We ran r2SCAN meta-GGA on B₇N₄P₃ (space group I4̄m2) (uniaxial strain ε = +2% along [100]) and found that its hole mass (harmonic mean over directions) is 0.346 m_e, its energy relative to the unstrained cell is 5.134 meV/atom and its uniaxial stress, positive in tension is 10.25 GPa.
When orthorhombic WO₃ (space group Pbcn) (under 8 GPa pressure) is calculated with r²SCAN+SOC (remark: doubtful: the result may have an error that comes from the set-up or the analysis), the hole mass (harmonic mean over directions) is 2.096 m_e.
We ran HSE06+D3 on Mg₂CdBr₆ (space group C2/m) (remark: doubtful) and found that its hole mass (harmonic mean over directions) is 1.001 m_e.
We ran DFT (PBEsol) on Bi2TeO6 (space group Cmce) (at 6 GPa) and found that its hole mass (harmonic mean over directions) is 3.669 m_e and its median energy of the optical transitions is 6.691 eV.
We ran rev-vdW-DF2 on Mo2O2ICl7 (space group P1) (+0.75% biaxial strain in the (100) plane) (remark: doubtful) and found that its hole mass (harmonic mean over directions) is 2.449 m_e.
When cubic perovskite AgNiF₃ (space group Pm3̄m) is calculated with DFT (PBEsol) (remark: doubtful), the hole mass (harmonic mean over directions) is 7.579 m_e.
We ran revTPSS on NaLiBeGeSe₄ (space group I4̄) (uniaxial strain ∥ [001]: +1%, transverse dimensions constant) and found that its hole mass (harmonic mean over directions) is 0.651 m_e, its energy relative to the unstrained cell is 0.139 meV/atom and its uniaxial stress, positive in tension is 0.313 GPa.
We ran DFT (PBEsol) on Al₅GaP₅As (space group P1) and found that its hole mass (harmonic mean over directions) is 0.303 m_e.
When C₄H₉Cl₂F₃O₃PSeSb (space group P2₁/c) (using the C₄H₉Cl₂F₃O₃PSSb cell parameters) is calculated with vdW-DF-cx, the hole mass (harmonic mean over directions) is 3.252 m_e.
We ran r2SCAN meta-GGA on Mg₄MnCd₃S₄Te₄ (space group Cm) (uniaxial strain ε = +1.5% along [010]) and found that its hole mass (harmonic mean over directions) is 0.491 m_e, its largest spin moment on one atom is 4.419 μB, its energy relative to the unstrained cell is 0.847 meV/atom and its uniaxial stress, positive in tension is 0.639 GPa.
We ran HSE06 hybrid DFT on C₆H₁₄F₂N₂O₁₀Sn₂ (space group P1̄) (remark: doubtful) and found that its hole mass (harmonic mean over directions) is 2.515 m_e.
We ran r2SCAN meta-GGA on ScAl₃BN₅ (space group Cm) and found that its hole mass (harmonic mean over directions) is 1.602 m_e.